compound	symmetry	system	method	remark	result
the aqueous conversion of [Zn(CHO2)(H2O)5]⁺ (octahedral, singlet, ligand bound by 1 carboxyl O) to [Zn(CHO2)(H2O)4]⁺ (octahedral, singlet, ligand bound by 2 carboxyl O)	-	balanced by liquid water; ligand, in any protonation state: formate	r²SCAN-D4/SMD//B3LYP-D4 with no outer waters	not checked against measurements	change in standard Gibbs free energy at 25 °C 7.0 kJ/mol
TiSi2	Fddd	free-standing 1.07 nm thick (001) film, with a the shortest axis and c the longest, 5 atomic layers, with 5.1 F atoms/nm² adsorbed in an ordered layer on the top face, 300 K, current along [1-10]	RPBE on rescaled r²SCAN geometries	not checked against measurements; for the clean film: functionals differ widely on its moments	ballistic conductance ratio G/G_clean (same crystallographic direction) 0.956
α-cristobalite SiO2(101) with 4.9 Q³ silanols/nm²	-	C atom (bonded to 3 C and Y; one of 3 alike) of intact adsorbed Y(MeCp)3, θ = 0.61 nm⁻²	PBEsol ΔSCF on r²SCAN+rVV10 geometries	its lab check passed, but had no case like this	C 1s BE (vs. E_vac of the adsorbate-free surface, one-point calibration to experiment) 289.35 eV
fragmentation of an isolated MoCl5(OH) molecule into MoCl5⁻ and OH upon electron attachment	-	-	r²SCAN-D4//ωB97X-D3(BJ)	not checked against measurements	0 K thermochemical threshold energy -1.66 eV
Si3Ge (space group P-4m2) with 12.5% of the Ge atoms replaced by Te (1.5×10²¹ cm⁻³)	-	ordered alloy, periodically repeated neutral dopants, lattice constants fixed at the undoped r2SCAN values, no SOC	HSE06 on r²SCAN geometries	not checked against measurements; the Fermi level is uncertain; the sampled k-points may miss some valleys	EF − E_CBM 0.946 eV
the reaction NH2* → NH* + H* on Si-terminated MnP-type RhSi(011) (axes b < a < c)	-	-	rev-vdW-DF2	not checked against measurements	reaction energy with each species adsorbed separately 1.25 eV
amorphous InGaZnO4 generated with a cooling rate of 3 K/ps	-	Ga atom (neighbours O at 1.79, 1.85, 1.89 and 1.92 Å; nearest metal Zn at 2.82 Å; 4.07 Å from the defect) at an O vacancy holding one H (charge 0; as H on metal; the missing O was bonded to 1 In, 1 Ga and 1 Zn; nearest metals Zn at 1.7 Å, In at 2.0 Å, Ga at 2.4 Å, Ga at 3.4 Å and Ga at 3.6 Å)	HSE06 on r²SCAN geometries	not checked against measurements; a learned potential made the glass; this method's Ga and In couplings were 30 to 70% too small in two measured radicals; the isotropic part lacks core polarization; this form is never the stable one in HSE06	isotropic ⁶⁹Ga hyperfine interaction A_iso 42.3 MHz; ⁶⁹Ga hyperfine tensor eigenvalue closest to zero 40.2 MHz; intermediate-magnitude principal component of the gallium-69 hyperfine interaction 40.5 MHz; largest-magnitude principal component of the gallium-69 hyperfine interaction 46.2 MHz
zinc-blende SiGe	-	vacancy on the silicon sublattice (VSi), ordered compound, not a random alloy, M_tot(q = 0) = 2 μB, M_tot(q = -1) = 3 μB, q = 0 in a local, not global, energy minimum	HSE06	the spin is unsure	acceptor ionization energy (0/-1) 0.36 eV; (0/-1) level's depth below the conduction band minimum 0.74 eV
amorphous Si3N4 with 4.3 NH2 and 4.3 NH per nm²	-	reaction NH2* + AcOH → OAc* + NH3 (AcOH = acetic acid), 1.16 nm² cell	rev-vdW-DF2//r²SCAN+rVV10	r2SCAN+rVV10 missed its lab check on barriers; an unconfirmed saddle; its edge-sharing tetrahedra may be unusually reactive; one patch of a glass that a learned potential made; the slab has a lower form	reaction barrier from the adsorbed state 0.81 eV; ETS relative to the separated reactants -0.13 eV
slab model of the antipolar orthorhombic Pbca Hf0.5Zr0.5O2 (001) surface (free-standing, 6 cation layers)	-	pristine surface, alternating planes of hafnium and zirconium, indexed using lattice parameters 10.0, 5.2 and 5.1 Å	one-shot HSE06 on r²SCAN+rVV10 orbitals and geometries	this method missed its lab check; the k-mesh can miss a band edge	mean bulk-based ionization potential (IP) of the top and bottom surfaces 8.09 eV
tetragonal P42/nmc HfO2 co-doped with La on 3.12% of cation sites and F on 1.56% of anion sites	-	zero stress, one Hf31LaO63F special quasirandom structure (SQS)	PBEsol	not checked against measurements	shortest lattice parameter of the pseudocubic cell 5.078 angstrom; bpc (apc ≤ bpc ≤ cpc) 5.081 angstrom; long-axis lattice parameter of the pseudocubic cell 5.183 angstrom
an O vacancy near the interface of monoclinic HfO2(001) on amorphous SiO2	-	0.2 Å into the monoclinic HfO2 from interface 1, total charge +2, reaction: H in the O vacancy + H on a nearby anion → the vacancy + H2	r²SCAN + transition-state theory with a kT/h prefactor	one path at one site in one model; the bonds that change differ from those named; may include a change elsewhere in the stack; more than one step, with one saddle converged; not checked against measurements	base-10 logarithm of the zero-point-corrected forward rate in s⁻¹ at 125 °C -15.8; base-10 logarithm of the zero-point-corrected forward rate in s⁻¹ at 400 °C -3.8; common logarithm of the zero-point-corrected back-reaction rate in s⁻¹ at 125 °C -40.2; common logarithm of the zero-point-corrected back-reaction rate in s⁻¹ at 400 °C -18.3
CuInP2S6-type monolayer of CuInP2S6 in its polar form	-	the polar form is taken with its dipole pointing up, in an applied vertical field D/ε0, positive upward, atoms held fixed	r²SCAN+rVV10	not checked against measurements	calculated bandgap (applied E-field = 2 V/nm) 2.058 eV
gaseous NbCl4Br	-	-	PBE0-D3(BJ)	-	shortest Nb-Cl bond in the coordination sphere of the central atom 2.263 angstrom; max. Nb-Cl bond length (central atom to ligand) 2.312 angstrom; r(Nb-Br) between the central atom and the ligand 2.413 angstrom; partial charge on the central Nb from IAO population analysis 1.24 e; net Bader charge on the Nb center 2.38 e
clean Co(0001) single-crystal surface	-	ordered monolayer of the alkyne C10H18 (R-C≡CH → RCC* + ½ H2, R = octyl), 4.76 molecules/nm², 1 per cell	optB88-vdW on rev-vdW-DF2 geometries	not checked against measurements; uncertain by about 0.2 μB	ΔM_spin of the FM slab upon adsorption -1.6 μB per molecule
alpha-aluminum trifluoride	-	sodium interstitial (Na_i)	r²SCAN with HSE06 band edges	a lower state may be missing; a further charge may be stable	upper limit of the stable charge-state range 1 e; q_min (lowest stable charge state) 0.00 e
2H-aluminum nitride	-	germanium-on-aluminum substitution (GeAl), charge 0, spin 1/2, about Cs symmetry, nucleus: Ge with 4 N at 1.97 to 2.00 Å, part of the defect and with the most spin	PBEsol on HSE06 geometries	this charge is never the stable one	CQ(⁷³Ge) 7.97 MHz; net unpaired spin inside the atomic Voronoi polyhedron 0.232 electrons
substitutional fluorine impurity (F_O) in amorphous In-Ga-Zn-O of composition In:Ga:Zn = 4:2:3	-	parent site O, CN = 4: Zn (2.08 Å), In (2.11, 2.18, 2.21 Å)	HISS	a learned potential made the glass; not checked against measurements; one site in one model	(+1/-1) level's depth below the conduction band minimum -0.73 eV
gaseous PClBr2	-	name: dibromochlorophosphine	ωB97M-V//ωB97X-D3(BJ)	-	IE_v 10.01 eV
cleavage of the Ca(O2CH)–O2CH bond in gas-phase Ca(O2CH)2	-	-	B2GP-PLYP-D3(BJ)//ωB97X-D3(BJ)	not checked against measurements	bond dissociation energy (BDE) at 0 K 5.91 eV
clean (110) facet of W	-	MoCl5 adsorbed on a full inhibitor layer of 1,3-dimethylimidazol-2-ylidene (bound by IMe → C5H7N2* + ½ H2; 3.4 per nm²), 1.48 nm² surface unit cell	transition-state theory on optB88-vdW//r²SCAN+rVV10	not checked against measurements; with estimated vibrations	Arrhenius activation energy of molecular desorption at 400 °C 2.69 eV; lg(k_des/s⁻¹), molecular desorption, T = 250 °C -7.3; lg(k_des/s⁻¹), molecular desorption, T = 400 °C -1.5; lg(k_des/s⁻¹), molecular desorption, T = 550 °C 2.2
gaseous AsClBr	-	name: bromochloroarsenic	PBE0-D3(BJ)//ωB97X-D3(BJ)	not checked against measurements	IE_v 8.64 eV; IE_ad 8.54 eV; EA_vert 1.53 eV
Si(111), with one H on each top Si atom	-	band of the symmetric Mo-O stretch of O bonded to Mo (one mode per cell) at the reacting site after the step Si-H* + MoO2Cl2 → Si-MoO2Cl* + HCl, 1.2 nm² cell	PBEsol	the product may have lower forms	harmonic vibrational wavenumber ν̃ 994 cm-1
amorphous Ga2O3	-	O atom (bonded to 3 Ga; 3.83 Å from the defect) at interstitial H (charge +1; as a hydroxyl; nearest metals Ga at 2.3 Å, Ga at 2.4 Å, Ga at 2.4 Å, Ga at 2.8 Å and Ga at 3.0 Å)	LAK on r²SCAN geometries	such values missed their lab check; a learned potential made the glass	nuclear quadrupole coupling constant C_Q of ¹⁷O 4.94 MHz